Calculated properties

crystal	symmetry	case	theory	result
TeSe₂	R3̄m, No. 166	electrons in the conduction band	HSE06 + SOC	thermoelectric power at 300 K and a carrier density of 1e+18 cm⁻³ -200 μV/K; thermoelectric power at 300 K and a carrier density of 1e+19 cm⁻³ -73 μV/K; thermoelectric power at 300 K and a carrier density of 1e+20 cm⁻³ -33 μV/K
Ca₃InP₃	Pnma, No. 62	hole-type charge carriers	HSE06 + SOC	thermoelectric power at 300 K and a carrier density of 1e+18 cm⁻³ 456 μV/K; thermoelectric power at 300 K and a carrier density of 1e+19 cm⁻³ 268 μV/K; thermoelectric power at 300 K and a carrier density of 1e+20 cm⁻³ 118 μV/K; thermoelectric power at 300 K and a carrier density of 1e+21 cm⁻³ 26 μV/K
rock-salt PbTe	Fm-3m	electrons	HSE06 + SOC	thermoelectric power at 300 K and a carrier density of 1e+18 cm⁻³ -248 μV/K; thermoelectric power at 300 K and a carrier density of 1e+19 cm⁻³ -101 μV/K; thermoelectric power at 300 K and a carrier density of 1e+20 cm⁻³ -40 μV/K
RbSbS2	P-1	electrons	HSE06 + SOC	thermoelectric power at 300 K and a carrier density of 1e+18 cm⁻³ -635 μV/K; thermoelectric power at 300 K and a carrier density of 1e+19 cm⁻³ -437 μV/K; thermoelectric power at 300 K and a carrier density of 1e+20 cm⁻³ -243 μV/K; thermoelectric power at 300 K and a carrier density of 1e+21 cm⁻³ -73 μV/K